{"formula": "monoclinic SrNi3As2", "sg": "C2/m, monoclinic", "xc": "DFT (r2SCAN)", "NN Ni–As separation [Å]": 2.29, "NN Sr–As separation [Å]": 3.15}
{"formula": "HfZr3Fe8", "sg": "R3m", "xc": "DFT (r2SCAN)", "partial DOS of Hf 5d states at E_F per eV and Hf atom": 0.47, "partial DOS of Zr 4d states at E_F per eV and Zr atom": 0.51, "partial DOS of Fe 3d states at E_F per eV and Fe atom": 0.41}
{"formula": "SrRu2O6", "sg": "P63/mcm", "xc": "DFT (r2SCAN)", "shear modulus of elasticity [GPa]": 39.7, "E [GPa]": 106, "ν": 0.33, "crystallographic density D_x [g/cc]": 5.16, "inverse volume compressibility [GPa]": 96.2, "universal elastic anisotropy index": 0.55}
{"formula": "hexagonal BaBi", "sg": "P63/mmc, hexagonal", "xc": "r²SCAN+rVV10", "shear modulus of elasticity [GPa]": 16.0, "E [GPa]": 40.8, "ν": 0.28, "crystallographic density D_x [g/cc]": 6.45, "inverse volume compressibility [GPa]": 30.3, "universal elastic anisotropy index": 0.58}
{"formula": "tetragonal K3Mg2H7", "sg": "I4/mmm, tetragonal", "xc": "r²SCAN + spin-orbit coupling", "spin splitting ΔE_VB [meV]": 0.00, "linear-in-k valence-band spin-splitting parameter [eV Å]": 0.00, "SOC-induced conduction-band spin splitting [meV]": 0.00, "conduction-band spin-splitting coefficient α [eV Å]": 0.00}
{"formula": "Sc4Hf2Al3N3", "sg": "C2/c", "xc": "DFT (r2SCAN)", "partial DOS of Sc 3d states at E_F per eV and Sc atom": 0.51, "partial DOS of Hf 5d states at E_F per eV and Hf atom": 0.58, "partial DOS of Al 3p states at E_F per eV and Al atom": 0.19, "partial DOS of N 2p states at E_F per eV and N atom": 0.040}
{"formula": "La2RuGa6", "sg": "Fm-3m", "xc": "DFT (r2SCAN)", "interband ε_2 at 0.5 eV": 48, "interband ε_2 at 0.75 eV": 45, "interband ε_2 at 1 eV": 21, "interband ε_2 at 1.25 eV": 16, "interband ε_2 at 1.5 eV": 17, "interband ε_2 at 2 eV": 22}
{"formula": "Pd2Pt4Ag", "sg": "C2/m", "xc": "DFT (r2SCAN)", "interband ε_2 at 3 eV": 10, "interband ε_2 at 5 eV": 4.6}
{"formula": "monoclinic FePdBr7", "sg": "Pc, monoclinic", "xc": "r²SCAN+U+rVV10", "principal component of the electric field gradient at the iron site [×10²¹ V/m²]": 3.24, "Fe quadrupolar asymmetry parameter η_Q": 0.51}
{"formula": "Cs3In5Ga4", "sg": "I-4m2", "xc": "DFT (r2SCAN)", "hull distance [meV/atom]": 0.0, "E_coh per atom [eV per atom]": 2.37, "crystallographic density D_x [g/cc]": 5.54}
{"formula": "monoclinic SrPd2Al8", "sg": "C2/m, monoclinic", "xc": "DFT (r2SCAN)", "R(450 nm) [%]": 58, "R(550 nm) [%]": 56, "R(633 nm) [%]": 59, "R(650 nm) [%]": 60}
{"formula": "Bi2CdCoO6", "sg": "P1", "xc": "r²SCAN+U", "hull distance [meV/atom]": 65, "crystallographic density D_x [g/cc]": 8.32, "SOC-corrected formation energy [eV per atom]": -1.127}